First-principles data

crystal & system & theory & remark & ¹⁷O quadrupole coupling constant (C_Q) [MHz] & asymmetry parameter η of the electric field gradient tensor \\
\hline
amorphous InGaZnO$_4$ with a low mass density of 5.24 g cm⁻³ & O atom (bonded to 1 Ga and 2 Zn; 3.40 Å from the defect) at an O vacancy holding one H (charge -1; as H on metal; the missing O was bonded to 2 Ga and 2 Zn; nearest metals Ga at 1.8 Å, Zn at 2.5 Å, Ga at 2.9 Å, In at 3.3 Å and Zn at 3.5 Å) & DFT-r2SCAN & such values missed their lab check; a learned potential made the glass; it may ionize in a larger cell; metals trap two of the electrons, and in HSE06 such forms are almost never as stable as charge +1; includes a lasting rearrangement of the glass; the sign means little, as η is near 1 & -3.27 & 0.98 \\